IrNb gate on amorphous ZrO2 / r2SCAN (remark: a learned potential made the glass) / metal work function after separation from the dielectric 3.930 eV / work of separation W_sep without relaxation 3.448 J/m²